Calculations on a Ni-for-Ga substitution (Ni_Ga) in wurtzite GaN (charge -1, spin 1, about C1 symmetry, nucleus: N with 3 Ga at 1.91 Å and 1 Ni at 2.02 Å, 2.02 Å from the atom with the most spin) with PBEsol on HSE06 geometries yield an isotropic ¹⁴N hyperfine coupling a of 10.9 MHz, an axial ¹⁴N hyperfine coupling b (A∥ = a + 2b) of 2.86 MHz, a quadrupole coupling eQVzz/h of ¹⁴N of -0.28 MHz and a net spin on the atom (in its Voronoi cell) of 0.123 electrons.
With HSE06 hybrid DFT, we obtain for an Al-for-Si substitution (Al_Si) in sinoite (Si2N2O) (charge +1, spin 1, about C1 symmetry, nucleus: N with 2 Si at 1.69 to 1.71 Å and 1 Al at 1.79 Å, 2.9 Å from the atom with the most spin) an isotropic ¹⁴N hyperfine coupling a of 3.48 MHz, an axial ¹⁴N hyperfine coupling b (A∥ = a + 2b) of 1.86 MHz, a quadrupole coupling eQVzz/h of ¹⁴N of -1.25 MHz, a field-gradient asymmetry η of 0.83, a net spin on the atom (in its Voronoi cell) of 0.074 electrons and a net s spin on the atom (in its PAW sphere) of 0.003 electrons.
Calculations on a N interstitial (N_i) in β-Si3N4 (charge -2, spin 1/2, about C1 symmetry, nucleus: N with 3 Si at 1.70 to 1.86 Å, 2.07 Å from the atom with the most spin) with DD-PBE0 on HSE06 geometries (remark: this charge is never the stable one) yield an isotropic ¹⁴N hyperfine coupling a of 11.6 MHz, an axial ¹⁴N hyperfine coupling b (A∥ = a + 2b) of 19.5 MHz, a quadrupole coupling eQVzz/h of ¹⁴N of 0.48 MHz and a net spin on the atom (in its Voronoi cell) of 0.352 electrons.
With DD-PBE0 on HSE06 geometries, we obtain for a Si-for-N substitution (Si_N) in 2H-AlN (charge +1, spin 1, about Cs symmetry, nucleus: N with 4 Al at 1.86 to 1.89 Å, 3.05 Å from the atom with the most spin) an isotropic ¹⁴N hyperfine coupling a of 4.31 MHz, an axial ¹⁴N hyperfine coupling b (A∥ = a + 2b) of 1.41 MHz and a net spin on the atom (in its Voronoi cell) of 0.051 electrons.
With HSE06 hybrid DFT, we obtain for Sn on Si's site next to interstitial N in diamond cubic Si (Fd-3m) (charge 0, spin 1/2, about Cs symmetry, nucleus: N with 3 Si at 1.73 to 1.76 Å, part of the defect, 1.73 Å from the atom with the most spin) (remark: sensitive to the k-mesh) an isotropic ¹⁴N hyperfine coupling a of 0.92 MHz, an axial ¹⁴N hyperfine coupling b (A∥ = a + 2b) of 0.63 MHz, a quadrupole coupling eQVzz/h of ¹⁴N of -2.43 MHz, a field-gradient asymmetry η of 0.62, a net spin on the atom (in its Voronoi cell) of 0.012 electrons and a net p spin on the atom (in its PAW sphere) of 0.004 electrons.
Calculations on a H–vacancy defect pair (H_i–V_N) in hexagonal BN (at the measured lattice, charge +1, spin 1/2, about Cs symmetry, nucleus: N with 3 B at 1.42 to 1.45 Å, 3.04 Å from the atom with the most spin, mean of 2 alike) with HSE06 hybrid DFT (remark: this charge is never the stable one) yield an isotropic ¹⁴N hyperfine coupling a of 2.56 MHz, an axial ¹⁴N hyperfine coupling b (A∥ = a + 2b) of 0.97 MHz, a quadrupole coupling eQVzz/h of ¹⁴N of -0.39 MHz, a field-gradient asymmetry η of 0.82, a net spin on the atom (in its Voronoi cell) of 0.015 electrons and a net s spin on the atom (in its PAW sphere) of 0.001 electrons.
Calculations on an O–N defect pair (O_i–N_C) in 4H-SiC (4H polytype, charge 0, spin 1/2, on the quasi-cubic site of C, about Cs symmetry, nucleus: N with 4 Si at 1.81 to 1.95 Å, part of the defect, 1.95 Å from the atom with the most spin) with PBEsol on HSE06 geometries (remark: this charge is never the stable one) yield an isotropic ¹⁴N hyperfine coupling a of 50.1 MHz, an axial ¹⁴N hyperfine coupling b (A∥ = a + 2b) of 1.27 MHz, a quadrupole coupling eQVzz/h of ¹⁴N of -1.49 MHz and a net spin on the atom (in its Voronoi cell) of 0.053 electrons.